Computed values

NbSiC2 (P3m1), -0.8% biaxial strain in the (0001) plane by DFT (PBEsol) => density of states within about 0.2 eV of the Fermi level 0.266 states/eV per atom
Ba2BiTaO6 (R-3), +2.4% biaxial strain in the (10-10) plane by DFT (PBEsol) (remark: doubtful: the cells may differ in a second way, such as a distortion that only some of them made, so their differences needn't come from the stated change) => density 7.918 g/cm³, mean distance to the nearest neighbour 2.182 Å, strain normal to the (10-10) plane -2.941 %